Calculated properties

Compound; Space group; Case; Functional; Total magnetic moment per atom [μB/atom]
NiPt₄Fe₄ (100); I4/mmm, no. 139; 12.1 Å thin film; PBEsol; 1.52
NiCoFe₃ (110); P4mm, no. 99; 3.5 Å thin film; r2SCAN; 2.32
Ni₄Fe₃Mn₃ (110); P4/mmm, no. 123; 5.2 Å thin film; HISS; 2.54
GaFe₃; -; (101̄0)-oriented slab, ~13 Å thick, outermost Fe replaced by Ni; BEEF-vdW; 1.49
NiCo₂PdGe₂; P3m1, no. 156; -; optB86b-vdW; 0.05
Fe4ZnGa; C2/m; (100) surface, 3.5 Å film; r2SCAN; 2.00
Mn6Co5Ni; Immm; (001) surface, 6.0 Å film; PBEsol; 1.97
Ga₄Zr₄TiHf; P4/m, no. 83; -; WC; 0.17